Simulation summary

orthorhombic Sc4PAsBiSb in Imma
functional: PET-OMat-S (machine-learned potential)
shear modulus (Hill average): 36.62 GPa
Young's modulus (Hill average): 94.21 GPa
highest zone-centre vibration of the computed cell: 286.7 cm⁻¹
energy of mixing from Sc4PAsBi2 and Sc4PAsSb2 in the Imma structure: -11.76 meV/atom
Poisson's ratio (Hill average): 0.286
longitudinal speed of sound in a polycrystal: 4.683 km/s

Mg5Sc4 in I4/mmm, (101) surface, 8.4 Å film
functional: TM
density of states within about 0.2 eV of the Fermi level: 1.560 states/eV per atom

monoclinic Hg5Mg2Te7 in Cm, Al substitutional on Hg (site 1 of 5), 1 out of 15
functional: hybrid DFT (HSE06)
calculated widest gap near the Fermi level: 0.230 eV
calculated gap between filled and empty levels: 0.000 eV

orthorhombic CrV in Imma
functional: MACE-MPA-0 (machine-learned potential)
energy of formation: -0.07 eV/atom

tetragonal Mo5NbTa2 in I4/mmm
functional: DFT (PBEsol)
density of states within about 0.2 eV of the Fermi level: 0.527 states/eV per atom
shear modulus (Hill average): 108.6 GPa
Young's modulus (Hill average): 284.9 GPa
elastic constant C11: 386.2 GPa
elastic constant C12: 212.2 GPa
elastic constant C13: 156.7 GPa

(001)-oriented monoclinic FePTe surface in P21/c, 11.0 Å thick layer
functional: DFT (LDA)
calculated band gap: 0.00 eV

(0001)-oriented hexagonal close-packed barium surface, 14.2 Å thick layer
functional: MS-PBEl
work function: 2.22 eV
experimental value: Ba (Im-3m): work function 2.55 eV (photoelectric effect)

RuCo2Ni2 in C2/m, (100) surface, 10.8 Å film
functional: HSE12s
calculated band gap: 0.00 eV

tetragonal In4CoPd in P4/mmm
functional: HSE12s
volume: 20.5 Å³/atom

cubic CoIrSc2 in Fm-3m
functional: PET-OMat-S (machine-learned potential)
volume: 16.1 Å³/atom

(100)-oriented tetragonal AlTiLaGe2 surface in I-4m2, 8.1 Å thick layer
functional: DFT (r2SCAN)
mean distance to the nearest neighbour: 2.659 Å
distance between the film's outermost nuclei: 6.554 Å
shortest distance between two atoms: 2.491 Å

tetragonal Cu2AgAu in P4/mmm, neutral vacant Au site, 32 atoms per supercell
functional: DFT (r2SCAN)
density of states within about 0.4 eV of the Fermi level: 0.277 states/eV per atom